{"compound": "NaPb₄Se₅(011) surface", "space_group": "Immm, no. 71", "method": "r2SCAN+rVV10", "workfunction [eV]": 4.50}
{"compound": "Zr2InN", "space_group": "P63/mmc", "method": "DFT-r2SCAN", "modulus of rigidity [GPa]": 86, "modulus of elasticity in tension [GPa]": 215}
{"compound": "LaNi₂ZnAl₄", "space_group": "Immm, no. 71", "method": "revTPSS", "net spin moment [μ_B/atom]": 0.00}
{"compound": "LiBiMgO4", "space_group": "Imma", "system": "(101) surface", "method": "DFT-r2SCAN", "surface energy [J/m^2]": 0.81}
{"compound": "tetraphosphorus tetrasulfide", "space_group": "P2₁/c, no. 14", "method": "r2SCAN+rVV10", "modulus of rigidity [GPa]": 8, "modulus of elasticity in tension [GPa]": 20}
{"compound": "CrVO4-type indium(III) phosphate", "method": "DFT-HSE06", "calculated smallest direct gap [eV]": 4.76, "calculated electronic band gap Eg with SOC included [eV]": 4.47, "measured": "band gap = 3.8 eV"}
{"compound": "Er₂AsBr₂", "space_group": "P-3m1, no. 164", "method": "r2SCAN+D4", "incompressibility [GPa]": 29}
{"compound": "pseudowollastonite-type SrGeO3", "space_group": "C2/c", "system": "interstitial Al", "method": "r2SCAN, against HSE06's band edges", "min(ET − EV, EC − ET) for the deepest defect level [eV]": 1.73}
{"compound": "ilmenite-type magnesium metastannate", "method": "the study of doping limits (r2SCAN, against HSE06's band edges)", "p-type Fermi-level pinning energy above the valence-band maximum [eV]": 2.02, "n-type doping limit (E_CBM − EF) [eV]": 0.11}
{"compound": "BaSr7Ti8O24", "space_group": "Pm-3m", "method": "DFT-r2SCAN", "mean atomic volume [Å3/atom]": 12.0}
{"compound": "Ti₈N₅", "space_group": "P-4m2, no. 115", "system": "element: Ti", "method": "DFT-r2SCAN", "Ti EFG Vzz [10²¹ V/m²]": 4.86, "field-gradient asymmetry (Vxx − Vyy)/Vzz at the Ti nucleus": 0.77, "⁴⁹Ti quadrupole coupling constant [MHz]": 29.05, "frequency of ⁴⁹Ti's highest NQR line [MHz]": 5.91}
{"compound": "Tm₃Au₃Bi₄", "space_group": "I-43d, no. 220", "method": "the study of doping limits (r2SCAN, against HSE06's band edges)", "n-type doping limit (E_CBM − EF) [eV]": -0.08, "p-type Fermi-level pinning energy above the valence-band maximum [eV]": -0.26}
{"compound": "SrMg₄Sn₂", "space_group": "P4₂/mnm, no. 136", "method": "DFT-r2SCAN", "modulus of rigidity [GPa]": 24, "modulus of elasticity in tension [GPa]": 61}
{"compound": "Ag2CdSnSeS3", "space_group": "Cm", "method": "an optimally tuned hybrid with spin-orbit coupling", "calculated energy gap [eV]": 1.37}
{"compound": "Ba₃Zn₂Ga(100) surface", "space_group": "C2/c, no. 15", "method": "DFT-r2SCAN", "workfunction [eV]": 2.30}
{"compound": "NpNi₄Pt(331) surface", "space_group": "F-43m, no. 216", "method": "DFT-r2SCAN", "surface energy [J/m^2]": 1.89}
{"compound": "Sr₃ZnGa₈(SeO₃)₁₆", "space_group": "P1, no. 1", "method": "DFT-HSE06", "net spin moment [μ_B/atom]": 0.00}
{"compound": "TcAs4", "space_group": "P-1", "method": "DFT-r2SCAN", "modulus of rigidity [GPa]": 79, "modulus of elasticity in tension [GPa]": 193}
{"compound": "RbLiSe2O7", "space_group": "P-1", "method": "DFT-r2SCAN", "enthalpy of formation [eV per atom]": -1.20}
{"compound": "Ba₂ZnGa", "space_group": "P2₁/m, no. 11", "method": "revTPSS", "enthalpy of formation [eV per atom]": -0.25}
{"compound": "indium(III) fluoride(01-12) surface", "space_group": "R-3c, no. 167", "method": "r2SCAN+rVV10", "valence band maximum below the vacuum level [eV]": 9.56}
{"compound": "Hf₂ZrInN", "space_group": "Cmcm, no. 63", "method": "DFT-r2SCAN", "D_calc [g/cm^3]": 10.70, "formation energy ΔEcp relative to the most competing phases [meV atom⁻¹]": 2, "atomisation energy per atom [eV per atom]": 6.15, "DOS(EF) [per eV per atom]": 0.47}
{"compound": "V₂B₂O₅", "space_group": "P-1, no. 2", "method": "r2SCAN+U", "calculated energy gap [eV]": 2.66}
{"compound": "Ca₅Au₂", "space_group": "C2/c, no. 15", "method": "DFT-r2SCAN", "net spin moment [μ_B/atom]": 0.00}
{"compound": "GeSb₃Se₆", "space_group": "R3, no. 146", "method": "DFT-r2SCAN", "D_calc [g/cm^3]": 4.76, "formation energy ΔEcp relative to the most competing phases [meV atom⁻¹]": 101, "atomisation energy per atom [eV per atom]": 2.85, "DOS(EF) [per eV per atom]": 0.35}
{"compound": "Bi₄As₂Se₃", "space_group": "P-3m1, no. 164", "method": "r2SCAN+D4", "incompressibility [GPa]": 39}
{"compound": "Ti₄MoTe₄(110) surface", "space_group": "I4/m, no. 87", "method": "DFT-r2SCAN", "r²SCAN ΔE_ads(H) [eV]": 0.36, "r²SCAN adsorption energy of OH [eV]": -0.945, "ΔE(H*) − ΔE(OH*) computed with r2SCAN [eV]": 1.31}
{"compound": "SC16 GaAs", "space_group": "Pa-3", "method": "r2SCAN+rVV10", "incompressibility [GPa]": 71, "measured": "GaAs (F-43m): bulk modulus = 75.5 GPa"}
{"compound": "Li₂HgSiSe₄(101) surface", "space_group": "I-42m, no. 121", "method": "DFT-r2SCAN", "remark": "perhaps lowered by a distortion", "surface energy [J/m^2]": 0.48}
{"compound": "ScMnPt₆(113) surface", "space_group": "P4/mmm, no. 123", "method": "DFT-r2SCAN", "surface energy [J/m^2]": 1.99}
{"compound": "NaSn2S3", "space_group": "Immm", "method": "r2SCAN+rVV10", "incompressibility [GPa]": 58}
{"compound": "V₈N", "space_group": "P4₂/mnm, no. 136", "method": "r2SCAN+rVV10", "Wulff shape elongation": 1.03, "flatness of the crystal's equilibrium form": 1, "area fraction of the dominant facet family in the Wulff shape [%]": 21, "area-weighted mean surface energy from the Wulff construction [J/m^2]": 3.18, "5 nm particle formation energy [eV per atom]": -0.098, "ECS sphericity": 0.96}